First-principles data

[r2SCAN+rVV10] Ba2Mg2CuP3 in P6_3/mmc: total magnetic moment per atom = 0.00 Bohr magnetons per atom
[r2SCAN+rVV10] rocksalt magnesium oxide: electron band mass = 0.38 m_e
[r²SCAN] BeGeAs2 in Pna2_1: modulus of elasticity in shear = 58 GPa, Young's modulus of elasticity = 139 GPa
[r2SCAN+rVV10] InTaW8Se6S12 in P63/mmc: modulus of elasticity in shear = 26 GPa, Young's modulus of elasticity = 62 GPa
[r2SCAN+rVV10] Li2CuAs in F-43m: calculated density = 4.89 g cm⁻³, energy above the convex hull of competing phases = 39 meV per atom, cohesion energy = 3.14 eV per atom
[r²SCAN] tantalum phosphide in P6_3/mmc: V/N = 15.7 Å3/atom
[r²SCAN] Ta2O5 in I4/m, (100) surface: surface energy per unit area = 1.02 J/m²
[r²SCAN] TiMnFe4Si2 in P4/mmm: formation energy from the elements = -0.33 eV per atom
[HSE] HfSnSeS2 in Pnma: theoretical band gap Eg = 1.38 eV
[r²SCAN] YPd in Cmcm, (101) slab: work function = 3.30 eV
[r²SCAN] lead hafnate in R3c: formation energy from the elements = -2.76 eV per atom
[r2SCAN+rVV10] skutterudite Sn3Ir2Se3 in R-3, (31-42) slab: surface energy per unit area = 1.27 J/m²
[r²SCAN] HfPtGa in P-62c: V/N = 17.2 Å3/atom
[r²SCAN] stillwellite-type barium borophosphate: modulus of elasticity in shear = 47 GPa, Young's modulus of elasticity = 119 GPa
[r²SCAN] BiIn16V15O64 in P1: formation energy from the elements = -2.17 eV per atom
[r2SCAN+rVV10] Rh5Bi8 in C2/m, (001) slab: surface energy per unit area = 0.75 J/m²
[r²SCAN] Zn2In4Se7S in R3m: formation energy from the elements = -0.72 eV per atom
[r2SCAN+rVV10] Fr2SrF4 in Pbam, (101) surface: surface energy per unit area = 0.33 J/m²
[r²SCAN] Be2Zn3Al5As5Te5 in P222_1, (111) slab (remark: may be polar): surface energy per unit area = 0.69 J/m²
[r²SCAN] Y3TaN4 in C2/m: compression modulus = 206 GPa
[r²SCAN] B2 HfNi in Pm-3m, (210) surface, no spin: surface energy per unit area = 2.12 J/m²
[r2SCAN+rVV10] HgBe7Te8 in F-43m: total magnetic moment per atom = 0.00 Bohr magnetons per atom
[r²SCAN] ditungsten nitride in P6_3/mmc, (10-10) slab: work function = 4.88 eV
[r²SCAN] C40 TaSi2 in P6222: calculated density = 9.11 g cm⁻³, energy above the convex hull of competing phases = -104 meV per atom, cohesion energy = 6.22 eV per atom, D(EF) = 0.31 per eV per atom [experiment: density = 9140 kg/m³ (C40)]